DFT results

Within transition-state theory on r²SCAN+rVV10 with PBEsol's prefactor, a single Co adatom at an A step (with a square microfacet) of Ru(0001) (remark: this method missed its lab check on barriers; the slab's magnetism may be an artefact) is found to have a rate per path of descending the step by a hop (25 °C) of 40000 s⁻¹, a rate per path of descending the step by a hop (100 °C) of 1.6e+06 s⁻¹, a rate per path of descending the step by a hop (250 °C) of 1.1e+08 s⁻¹ and a rate per path of descending the step by a hop (400 °C) of 1.1e+09 s⁻¹.